Li3CaPt2SnBi (#115) by r²SCAN, from the optical spectrum → plasma frequency ω_p of the free electrons 4.29 eV
Ti4Ge2N7 (#164) by r²SCAN, from the optical spectrum → plasma frequency ω_p of the free electrons 3.76 eV
Li19Cu2Zn3Si8 (R3m) by r²SCAN, from the optical spectrum → plasma frequency ω_p of the free electrons 3.27 eV
Sc2Hf5N8 (I4/mmm), wavelength: 633, thickness: 10 by PBEsol, from the optical spectrum → plasma frequency ω_p of the free electrons 5.08 eV
Lu3GeS2 (#15) by r²SCAN, from the optical spectrum → plasma frequency ω_p of the free electrons 4.31 eV
Li4Au2InSn (#115) by r²SCAN, from the optical spectrum → plasma frequency ω_p of the free electrons 6.36 eV
KBa3Ca12Nb16O48 (#202), wavelength: 633, thickness: 10 by r²SCAN, from the optical spectrum → plasma frequency ω_p of the free electrons 4.01 eV
TaS3 (#11) by r²SCAN, from the optical spectrum → plasma frequency ω_p of the free electrons 5.23 eV
VRuIr6 (#225) by r²SCAN, from the optical spectrum → plasma frequency ω_p of the free electrons 7.50 eV
Mo3O7F2 (#38) by r²SCAN, from the optical spectrum → plasma frequency ω_p of the free electrons 3.61 eV
Mg2ScS3 (P-3m1) by r²SCAN+rVV10, from the optical spectrum → plasma frequency ω_p of the free electrons 3.22 eV
CaTb3Sc4Te8 (R-3m) by r²SCAN, from the optical spectrum → plasma frequency ω_p of the free electrons 4.10 eV
MgPd2PtAl2 (Pmc21) by r²SCAN, from the optical spectrum → plasma frequency ω_p of the free electrons 6.28 eV
Ba5Bi6O18 (#146) by r²SCAN, from the optical spectrum → plasma frequency ω_p of the free electrons 2.35 eV
Sc2Ti5Ge2N10 (#10) by r²SCAN+rVV10, from the optical spectrum → plasma frequency ω_p of the free electrons 3.34 eV
alpha-Ta5Si3 (I4/mcm), wavelength: 633, thickness: 10 by r²SCAN, from the optical spectrum → plasma frequency ω_p of the free electrons 4.01 eV
Ti13Co2 (#2) by r²SCAN, from the optical spectrum → plasma frequency ω_p of the free electrons 1.63 eV
BaLa4O6 (#12) by r²SCAN, from the optical spectrum → plasma frequency ω_p of the free electrons 2.33 eV
MgHfNi4 (F-43m) by r²SCAN, from the optical spectrum → plasma frequency ω_p of the free electrons 3.41 eV
Cs8AlO4 (#121), wavelength: 555, thickness: 200 by r²SCAN, from the optical spectrum → plasma frequency ω_p of the free electrons 1.67 eV
Hg3In2 (#220) by r²SCAN, from the optical spectrum → plasma frequency ω_p of the free electrons 3.92 eV
AcTiO3 (#140) by r²SCAN, from the optical spectrum → plasma frequency ω_p of the free electrons 2.89 eV
Ti7O8N3 (#12) by r²SCAN, from the optical spectrum → plasma frequency ω_p of the free electrons 2.90 eV
Li4CuZnSi2 (#115), wavelength: 633, thickness: 10 by PBEsol, from the optical spectrum → plasma frequency ω_p of the free electrons 5.51 eV
YCuAsO (#129) by r²SCAN, from the optical spectrum → plasma frequency ω_p of the free electrons 3.59 eV
CrO2 (I4/m) by r²SCAN, from the optical spectrum → plasma frequency ω_p of the free electrons 1.26 eV [expt.: CrO2 (rutile, P42/mnm): plasma energy = 2 eV (film, approximate, decoupled (unscreened) plasma energy, optical reflectivity)]
YMg3Si4 (#38) by r²SCAN, from the optical spectrum → plasma frequency ω_p of the free electrons 4.08 eV
Ca3Hf5N8 (#166) by r²SCAN, from the optical spectrum → plasma frequency ω_p of the free electrons 4.76 eV
BaAcH4 (#123), wavelength: 633, thickness: 10 by r²SCAN, from the optical spectrum → plasma frequency ω_p of the free electrons 3.35 eV
Co2FeGa (Fm-3m) by r²SCAN, from the optical spectrum → plasma frequency ω_p of the free electrons 5.96 eV
GaBi (#57) by r²SCAN+rVV10, from the optical spectrum → plasma frequency ω_p of the free electrons 3.39 eV
Ca3Sc2S5 (#166), wavelength: 555, thickness: 200 by r²SCAN, from the optical spectrum → plasma frequency ω_p of the free electrons 3.39 eV